Simulation summary

| formula | space group | system | functional | remark | result |
|---|---|---|---|---|---|
| baddeleyite-type hafnium dioxide | - | O_i-Ti_Hf pair, charge +1, spin 1/2, about C1 symmetry, nucleus: O with 2 Hf at 2.05 to 2.07 Å and 1 Ti at 2.08 Å, 3.19 Å from the atom with the most spin | DFT-HSE06 | the sign means little, as η is near 1 | ¹⁷O CQ 1.93 MHz; EFG asymmetry (Vxx − Vyy)/Vzz 0.93 |
| beta-gallia | - | Mg_Ga-F_O pair, charge +1, spin 1/2, on the O site with 3 Ga at a mean 1.91 Å and the Ga site with 6 O at a mean 2.00 Å, about C1 symmetry, nucleus: O with 3 Ga at 1.85 to 1.93 Å, 2.77 Å from the atom with the most spin | r²SCAN on HSE06 geometries | - | ¹⁷O CQ 6.20 MHz; N↑ − N↓ in the atom's Voronoi cell 0.045 electrons |
| cubic Y2O3 | Ia-3 | Ca on Y's site next to N on O's site, charge +2, spin 1, on the Y site with 6 O at a mean 2.28 Å, about C1 symmetry, nucleus: O with 1 N at 1.26 Å, 1 Ca at 2.39 Å and 2 Y at 2.62 to 2.63 Å, 1.26 Å from the atom with the most spin | r²SCAN on HSE06 geometries | - | ¹⁷O CQ -7.93 MHz; N↑ − N↓ in the atom's Voronoi cell 0.537 electrons |
| alpha-Al2O3 | R-3c | Ga on Al's site next to Mg on Al's site, charge +2, spin 3/2, about C1 symmetry, nucleus: O with 3 Al at 1.90 to 1.99 Å, 2.69 Å from the atom with the most spin, the higher in isotropic coupling's size of 2 such | r²SCAN on HSE06 geometries | - | ¹⁷O CQ -10.9 MHz; N↑ − N↓ in the atom's Voronoi cell 0.724 electrons |
| alpha-quartz silicon(IV) oxide | - | Mg_Si-Hf_Si pair, charge -1, spin 1/2, about C1 symmetry, nucleus: O with 1 Hf at 2.01 Å and 1 Mg at 2.03 Å, with the most spin | r²SCAN on HSE06 geometries | HSE06, which gave the structure, may spread the hole too far | ¹⁷O CQ -13.3 MHz; N↑ − N↓ in the atom's Voronoi cell 0.739 electrons |
| tetragonal strontium titanium oxide | I4/mcm | Re_Ti defect, charge +2, spin 1/2, about C1 symmetry, nucleus: O with 1 Re at 1.91 Å, 1 Ti at 2.09 Å and 2 Sr at 2.73 Å, 1.91 Å from the atom with the most spin, mean of 2 alike | r²SCAN on HSE06 geometries | some of the distortion may be the host's own | ¹⁷O CQ -2.60 MHz; N↑ − N↓ in the atom's Voronoi cell 0.080 electrons |
| baddeleyite (zirconium oxide) | - | Ga_Zr-Al_Zr pair, charge -1, spin 1/2, about C1 symmetry, nucleus: O with 1 Ga at 1.91 Å and 2 Zr at 2.13 to 2.19 Å, 2.56 Å from the atom with the most spin | r²SCAN on HSE06 geometries | this charge is never the stable one | ¹⁷O CQ -3.89 MHz; N↑ − N↓ in the atom's Voronoi cell 0.094 electrons |
| hafnon (hafnium(IV) silicate) | - | N_O-N_O pair, charge -1, spin 1/2, about C1 symmetry, nucleus: O with 1 Si at 1.62 Å and 2 Hf at 2.18 to 2.23 Å, 2.85 Å from the atom with the most spin | DFT-HSE06 | this charge is never the stable one; the sign means little, as η is near 1 | ¹⁷O CQ 2.70 MHz; EFG asymmetry (Vxx − Vyy)/Vzz 0.92 |